Within DFT (r2SCAN), the (101) surface of Mn13Si3 (P4mm) (ending in Mn7Si over Mn6Si2) is found to have a workfunction of 4.58 eV.